First-principles data

Sn2SeI2 (space group No. 164)
functional: HSE06
calculated band gap: 1.06 eV

PbTlOF (space group No. 26)
functional: DD-r2SCANH with spin-orbit coupling
calculated band gap: 3.45 eV